Calculated properties

At the N12 level, Cu2Au3Co3Sc8 in I4/mmm (remark: doubtful: it includes the strain energy of another functional's geometry) shows a Sc4Au3Cu–Sc4Co3Cu mixing energy (P4/mmm endmembers as reference) of 50.70 meV/atom.